First-principles data

* HfPtAl (space group P-62c): r2SCAN shear modulus 63.8 GPa, Young's modulus 171 GPa, Poisson ratio 0.34, density 12.8 g/cm³, hydrostatic bulk modulus 175 GPa, universal anisotropy index 2.7
* Fr6H5I (space group C2/m): r2SCAN+rVV10 energy above hull 46 meV/atom, density 5.35 g/cm³, formation energy with spin-orbit coupling -0.436 eV/atom
* Y2Pt5Ga4 (space group No. 69): r2SCAN elastic constant (C11) 284 GPa, elastic constant (C12) 80.8 GPa, elastic constant (C13) 116 GPa, elastic constant (C22) 198 GPa, elastic constant (C23) 99.8 GPa, elastic constant (C33) 228 GPa
* Fr2AgIrF6 (space group No. 225): r2SCAN energy of formation -2.12 eV/atom